Computed values

G0W0@HSE06 gives BaO9TeW2 (space group P21) a min. E_g^dir (G0W0, HSE06 start) of 5.73 eV and a minimum direct gap minus fundamental gap (G0W0 on HSE06) of 0.14 eV.